Calculated properties

| formula | system | theory | distance from the Sn atom to its nearest neighbour, S (charge +1) [Å] | displacement of the Sn atom from the lattice site (charge +1) [Å] | distance from the Sn atom to its nearest neighbour, S (charge -1) [Å] | displacement of the Sn atom from the lattice site (charge -1) [Å] |
|---|---|---|---|---|---|---|
| stibnite (antimony trisulfide) | Sn_Sb defect, Wyckoff 4c, CN = 5 (S), d_avg = 2.70 Å | DD-RSH-CAM | 2.40 | 0.55 | 2.62 | 0.22 |